Computed values

When the FeCo2Pt3Ni2(110) surface (P4mm, no. 99) (9.4 Å film) is calculated with SOGGA (remark: doubtful: it includes the strain energy of another functional's geometry), the surface energy σ is 2.60 J/m².

We ran r2SCAN+SOC on the Sc4PtAu2Zn(11-20) surface (R-3m, no. 166) (11.7 Å film) (remark: doubtful: it includes the strain energy of another functional's geometry) and found that its surface energy σ is 1.28 J/m².

When the NiVO4(001) surface (C2/m, no. 12) (12.0 Å film) is calculated with hybrid DFT (HSE06) (remark: doubtful: it includes the strain energy of another functional's geometry), the surface energy σ is 0.19 J/m².

We ran DFT (r2SCAN) on the YbPtGe(001) surface (Pnma, no. 62) (7.4 Å film) and found that its surface energy σ is 1.49 J/m².